Simulation summary

At the r2SCAN level, H substituting for O (site 1 of 4) in barium zinc oxide Ba2ZnO3 [C2/c, #15] (sublattice concentration 1/12) shows a ΔE_sub of 5.16 eV.